Simulation summary

We ran LDA on r2SCAN+rVV10 geometries on a short-circuited metal-ferroelectric-metal capacitor with (001)-oriented Pca21 Hf<sub>0.5</sub>Zr<sub>0.5</sub>O<sub>2</sub> and RuAl(110) electrodes (8 cation planes thick, ordered alloy, CsCl-type RuAl strained to fit the film, abrupt single-domain model, polarization counted from cubic fluorite, with 1/2 O added for each outermost cation at its top interface) (remark: not checked against measurements) and found that its ΔΦ<sub>Bn</sub> (mean of top and bottom interfaces, up minus down polarization) is -0.02 eV and its energy per unit area for upward polarization relative to downward is -0.25 J/m².
When a shorted thin-film capacitor of wurtzite-structured Al<sub>0.67</sub>Sc<sub>0.33</sub>N(0001) with Ti-terminated TiN(111) as top and bottom electrodes (8 cation planes thick, ordered alloy with zigzag chains of the rarer cation, rock-salt TiN strained to fit the film, abrupt single-domain model, with W in place of the metal of the electrode's first plane at its top interface) is calculated with RPBE on r2SCAN+rVV10 geometries (remark: not checked against measurements; the electrode is strained by up to 5.6%; an electrode reconstructed), the ΔΦ<sub>Bn</sub> (mean of top and bottom interfaces, up minus down polarization) is -0.14 eV and the energy per unit area for upward polarization relative to downward is -0.97 J/m².